First-principles data

crystal, symmetry, case, theory, density of states within about 0.2 eV of the Fermi level [states/eV per atom]
orthorhombic Sc₅As₄Se, Immm, "(010) face, film 10.8 angstroms in thickness", r²SCAN, 0.235
tetragonal MgTiAu₄, P4/mmm, "(110) face, film 7.2 angstroms in thickness", HSE, 0.542